Calculated properties

formula; symmetry; method; remark; mixing energy relative to Mn₂Ge and Mn₂Ga in the I4/mmm structure [meV atom⁻¹]
Mn₈GaGe₃; Amm2, No. 38; HSE06 hybrid DFT; doubtful: it includes the strain energy of another functional's geometry; -15.44
Mn₈Ga₃Ge; Amm2, No. 38; HISS; doubtful: it includes the strain energy of another functional's geometry; -21.17